{"compound": "one In atom on free-standing pristine monolayer h-BN, at 4% biaxial tension", "method": "RPBE on r2SCAN+rVV10 geometries", "remark": "not checked against measurements", "permeation barrier across the sheet, referenced to the landing site [eV]": 8.18}
{"compound": "one Ca atom on free-standing graphene with a six-atom hole (one ring) whose 6 rim atoms each carry one F", "method": "RPBE on r2SCAN+rVV10 geometries", "remark": "not checked against measurements; a trap on the path costs more to leave; leaving the opening costs more", "permeation barrier across the sheet, referenced to the landing site [eV]": 0.01}